Calculated properties

- Ba4AsBr5 in No. 71: DFT-HSE06 formation energy -2.22 eV/atom
- Ni2La2SiAs in No. 187: DFT-HSE06 (remark: without LO-TO splitting) highest zone-center phonon 285 cm-1
- NbTa2MoB4 in Amm2: DFT-PBEsol bulk modulus 302 GPa
- LaTi2Si2N in I4/mmm: DFT-HSE06 volume 17.4 Å³/atom